Computed values

At the r2SCAN meta-GGA level, Pr3NS3 [Pnma, No. 62] shows an average net Bader charge per Pr atom of 1.95 e, an average net Bader charge per N atom of -1.72 e and an average net Bader charge per S atom of -1.38 e. According to r²SCAN+U, Ra2YbPuO6 [Fm-3m] has an average net Bader charge per Ra atom of 1.61 e, an average net Bader charge per Yb atom of 2.13 e, an average net Bader charge per Pu atom of 2.56 e and an average net Bader charge per O atom of -1.32 e. According to r2SCAN meta-GGA, MgCuF6 [R-3, No. 148] has an average net Bader charge per Cu atom of 1.87 e, an average net Bader charge per Mg atom of 1.81 e and an average net Bader charge per F atom of -0.61 e. According to r2SCAN meta-GGA, Au2Ga2Al [P63/mmc] has an average net Bader charge per Au atom of -1.43 e, an average net Bader charge per Ga atom of 0.56 e and an average net Bader charge per Al atom of 1.73 e. At the r2SCAN meta-GGA level, SnHgSr [P63mc, No. 186] shows an average net Bader charge per Sr atom of 1.39 e, an average net Bader charge per Hg atom of -0.80 e and an average net Bader charge per Sn atom of -0.60 e. According to r²SCAN+rVV10, Bi3S4 [C2/m] has an average net Bader charge per Bi atom of 1.22 e and an average net Bader charge per S atom of -0.91 e. According to r2SCAN meta-GGA, Hg3Sr [P63/mmc, No. 194] has an average net Bader charge per Sr atom of 1.43 e and an average net Bader charge per Hg atom of -0.48 e. At the r2SCAN meta-GGA level, Al5Co6Sc [Cmmm, No. 65] shows an average net Bader charge per Sc atom of 1.44 e, an average net Bader charge per Co atom of -1.79 e and an average net Bader charge per Al atom of 1.86 e. According to r2SCAN meta-GGA, HfTiPd2 [P4/mmm] has an average net Bader charge per Hf atom of 1.45 e, an average net Bader charge per Ti atom of 1.16 e and an average net Bader charge per Pd atom of -1.30 e. At the r2SCAN meta-GGA level, Rb2VO2F3 [Pnma] shows an average net Bader charge per Rb atom of 0.91 e, an average net Bader charge per V atom of 2.34 e, an average net Bader charge per O atom of -0.92 e and an average net Bader charge per F atom of -0.77 e. At the r2SCAN meta-GGA level, La2RhGa3 [Cm] shows an average net Bader charge per La atom of 1.39 e, an average net Bader charge per Rh atom of -1.29 e and an average net Bader charge per Ga atom of -0.50 e. At the r2SCAN meta-GGA level, NiAg3Al6 [Pnnm] shows an average net Bader charge per Ni atom of -2.88 e, an average net Bader charge per Ag atom of -1.15 e and an average net Bader charge per Al atom of 1.05 e. According to r2SCAN meta-GGA, SnSc4GeC2 [P-6m2, No. 187] has an average net Bader charge per Sc atom of 1.66 e, an average net Bader charge per Sn atom of -1.02 e, an average net Bader charge per Ge atom of -1.20 e and an average net Bader charge per C atom of -2.21 e. According to r²SCAN+rVV10, LiPbI3 [P21/m] has an average net Bader charge per Li atom of 0.89 e, an average net Bader charge per Pb atom of 1.02 e and an average net Bader charge per I atom of -0.64 e. At the r2SCAN meta-GGA level, CoRuAs4 [P2/m] shows an average net Bader charge per Co atom of 0.17 e, an average net Bader charge per Ru atom of 0.03 e and an average net Bader charge per As atom of -0.05 e. At the r²SCAN+rVV10 level, C5H8BrCuF2NO2 [P21/m, No. 11] shows an average net Bader charge per N atom of -1.32 e, an average net Bader charge per H atom of 0.39 e, an average net Bader charge per Cu atom of 1.31 e, an average net Bader charge per C atom of 0.20 e, an average net Bader charge per O atom of -1.25 e and an average net Bader charge per Br atom of -0.03 e.